Computed values

HSE06 run on ZrAgGa intermetallic (space group F-43m) (remark: doubtful: the gap is so narrow that the bands may be inverted) finished: average electron effective mass = 0.09 mₑ